Na2CaTa2O7 (space group I4/mmm) by DFT (r2SCAN) -> atomic volume 13.1 Å³/atom